Formula, Method, Remark, Result
TcY–amorphous alumina interface, DFT-r2SCAN, a learned potential made the glass; this method failed a lab check: effective work function on HfO₂, WF_eff 3.371 eV
Nb3Si2(110) [P4/mbm] on vanadium pentoxide (001) [P21/m], r2SCAN+rVV10, this method failed a lab check: work of separation, work per unit area to separate the interface into two free surfaces 3.12 J m⁻²
TiCu2Al/zinc telluride (001) stack, DFT-r2SCAN, -, specific interfacial energy 0.94 J m⁻²
"zinc tin arsenide (101) [I-42d]/cadmium tin arsenide (101) [I-42d] heterojunction, fit 3", DFT-HSE06, not checked against measurements, VBM of ZnSnAs2 relative to CdSnAs2 -0.01 eV; CBM of ZnSnAs2 relative to CdSnAs2 0.46 eV